NbO$_{4}$Ru [Cmmm], (100) slab / r2SCAN+rVV10 / surface energy: 1.14 J m-2
Ca$_{3}$Mo$_{2}$O$_{7}$ [Cmc2$_{1}$], element: O, temperature: 1200, vacancies: 2 / PET-OMat, by classical dynamics / log₁₀ D*(O) (value or upper bound, 1200 K, 2% O vacancies, uMLIP MD): -6.86 cm²/s / log₁₀ O-ion conductivity (or upper bound) at 1200 K with 2% O vacancies from MD with a universal interatomic potential: -1.25 S/cm